Within MGGAC, hexagonal LaFe2Ga [P6_3/mmc] is found to have a density of states within about 0.2 eV of the Fermi level of 0.764 states/eV per atom, a spin polarisation near the Fermi level of -4.03 % and a largest spin moment on one atom of 2.335 μB. tetragonal MgRhCo2C [P4/mmm] (+2.25% equibiaxial strain in (001)) was studied in MN15-L, where its magnetic moment equals 0.52 μB/atom. Within TASK, orthorhombic RbGaTe2 [Ama2] is found to have an electron effective mass of 1.11 m_e. triclinic C12H10P2Te2 [P1] was studied in HSE06+D3(BJ), where its theoretical band gap equals 1.47 eV. rhombohedral CrWN2 [R3m] (120° spiral magnetic order) was studied in DFT (PBEsol), where its volume equals 9.3 Å³/atom. Within r²SCAN+SOC, Sr2Ir4InGe3 [P-4m2] (remark: doubtful: it includes the strain energy of another functional's geometry) is found to have a formation energy of -0.57 eV/atom. Within DFT (r2SCAN), NiAs-type NbS [P63/mmc] (-2.25% uniaxial strain along [11-20]) is found to have a mean transverse strain of 0.754 %. Within SevenNet-l3i5 (machine-learned potential), rhombohedral Zr2VCr2N5 [R3m] is found to have a shear modulus (Hill average) of 72.05 GPa, a Young's modulus (Hill average) of 198.5 GPa, an elastic constant C11 of 378.1 GPa, an elastic constant C12 of 259.6 GPa, an elastic constant C13 of 217.2 GPa and an elastic constant C33 of 316.2 GPa. CoAuCu4 [Pmmm] was studied in DFT (PBEsol), where its magnetic moment equals 0.26 μB/atom. triclinic AsPTe2S4 [P1] was studied in B3LYP, where its theoretical smallest direct gap equals 2.018 eV. tetragonal PtNiCu3Al5 [P4mm] was studied in hybrid DFT (HSE06), where its density of states within about 0.2 eV of the Fermi level equals 0.187 states/eV per atom. Within DFT (PBEsol), monoclinic Nb3W6Mo2 [C2/m] is found to have a volume of 16.0 Å³/atom.